* clean (110)-oriented NiAl surface, HfCl4 adsorbed on a full inhibitor layer of butanethiol (bound by BuSH → C4H9S* + ½ H2; 6.5 per nm²), less one molecule per cell,, 0.92 nm² cell: optB88-vdW//r2SCAN+rVV10 (remark: not checked against measurements; the reference layer relaxed to a lower form) molecular adsorption energy (negative if bound) -0.54 eV
* amorphous SiO2 dried to 1.4 free OH per nm², with strained Si atoms exposed, H2 adsorbed on a full inhibitor layer of aniline (bound by aniline → C6H6N* + H*; 1.4 per nm²), 1.45 nm² cell: ωB97M-V//r2SCAN+rVV10 (remark: r2SCAN+rVV10 missed its lab check on layers' densities and losses; one patch of a glass that a learned potential made; the slab has a lower form) molecular adsorption energy (negative if bound) -0.08 eV
* bare WC(0001), ending in W, tetrakis(dimethylamido)hafnium adsorbed on a full inhibitor layer of (dimethylamino)trimethylsilane (bound by SiMe3(NMe2) → SiC4H12N* + CH3*; 1.1 per nm²), 0.88 nm² cell: optB88-vdW//r2SCAN+rVV10 (remark: not checked against measurements) molecular adsorption energy (negative if bound) -1.22 eV
* a-Al2O3 with an OH site density of 7.2 sites/nm², MoO2Cl2 adsorbed on a full inhibitor layer of butylsilane (bound by SiH3(nBu) + H* → SiC4H11* + H2; 2.7 per nm²), less one molecule per cell,, 1.11 nm² cell: HSE06-D3(BJ)//r2SCAN+rVV10 (remark: not checked against measurements; one patch of a glass that a learned potential made; the slab has a lower form) molecular adsorption energy (negative if bound) -0.91 eV
* amorphous Ta2O5 surface with 4.7 OH groups per nm² after bis(tert-butylimido)bis(dimethylamido)molybdenum reacts with O-H* to form O-Mo(NtBu)2(NMe2)* and release dimethylamine, H2 adsorbed, 1.27 nm² cell: ωB97M-V//r2SCAN+rVV10 (remark: not checked against measurements; one patch of a glass that a learned potential made; the reference surface relaxed to a lower form; the slab has a lower form) molecular adsorption energy (negative if bound) -0.08 eV
* TiN(111) covered by a complete O layer continuing the N sublattice, with H on one third of the O atoms, tricarbonyl(trimethylenemethane)ruthenium adsorbed on a full inhibitor layer of 3-hexyne (bound by hexyne + H* → C6H11*; 3.1 per nm²), less one molecule per cell,, 1.62 nm² cell: r2SCAN+rVV10 (remark: not checked against measurements) molecular adsorption energy (negative if bound) -0.53 eV
* amorphous-like RuO2 layer on Ru(0001) with 3.8 surface OH per nm² (modelling Ru's native oxide), tricarbonyl(trimethylenemethane)ruthenium adsorbed on a full inhibitor layer of butylphosphonic acid (bound by BuPO3H2 + OH* → PC4H10O3* + H2O; 3.8 per nm²), 1.57 nm² cell: rev-vdW-DF2//r2SCAN+rVV10 (remark: not checked against measurements; its electronic state is in doubt; one patch of a glass that a learned potential made) molecular adsorption energy (negative if bound) -0.58 eV
* clean Cu(111) surface, HfCl4 adsorbed on a full inhibitor layer of thiophene (bound by thiophene → C4H3S* + ½ H2; 4.7 per nm²), less one molecule per cell,, 1.48 nm² cell: r2SCAN+rVV10 (remark: not checked against measurements; the inhibitors move aside, over an unknown barrier) molecular adsorption energy (negative if bound) -0.61 eV
* silicon (100)-(2×1) surface in which every dimer carries one NH2 group and one hydrogen atom (NH2 always on the same side of the row), HfCl4 adsorbed on a full inhibitor layer of butanethiol (bound by BuSH + NH2* → C4H9S* + NH3; 3.4 per nm²), 1.18 nm² cell: HSE06-D3(BJ)//r2SCAN+rVV10 (remark: not checked against measurements) molecular adsorption energy (negative if bound) -1.08 eV
* a-HfO2 with an OH site density of 6.7 sites/nm², tris(methylcyclopentadienyl)yttrium adsorbed, 1.19 nm² cell: optB88-vdW//r2SCAN+rVV10 (remark: not checked against measurements; crowded by its periodic images; one patch of a glass that a learned potential made) molecular adsorption energy (negative if bound) -1.64 eV
* OH-terminated 4H-SiC(0001) (one OH per surface Si atom), bis(cyclopentadienyl)ruthenium adsorbed, 0.98 nm² cell: HSE06-D3(BJ)//r2SCAN+rVV10 (remark: not checked against measurements; on the hexagonally stacked one of this polytype's two terraces) molecular adsorption energy (negative if bound) -0.60 eV
* amorphous WO3 with 4.1 OH per nm² (a model of tungsten's native oxide), carrying the product of MoO2(acac)2 → MoO2(acac)* + acac*, H2 adsorbed, 1.46 nm² cell: ωB97M-V//r2SCAN+rVV10 (remark: not checked against measurements; one patch of a glass that a learned potential made; the precursor's own reaction is doubtful) molecular adsorption energy (negative if bound) -0.08 eV